cubic CdTe, Na substituting for Cd next to a vacant Cd site (NaCd–VCd), charge -1; r²SCAN (remark: such values missed their lab check, which had only other elements); Te 3d binding energy shift relative to defect-free bulk in the initial-state approximation (single atom 2.5 Å from the defect centre): 0.32 eV; initial-state Te 3d BE shift vs. the perfect crystal (avg. of 4 atoms, 3.4 Å from defect center): -0.72 eV; initial-state Cd 3d BE shift vs. the perfect crystal (avg. of 2 atoms, 3.9 Å from defect center): -0.44 eV; Te 3d binding energy shift relative to defect-free bulk in the initial-state approximation (single atom 4.2 Å from the defect centre): 0.41 eV; Te 3d binding energy shift relative to defect-free bulk in the initial-state approximation (single atom 4.5 Å from the defect centre): -0.37 eV; Te 3d binding energy shift relative to defect-free bulk in the initial-state approximation (single atom 4.7 Å from the defect centre): -0.70 eV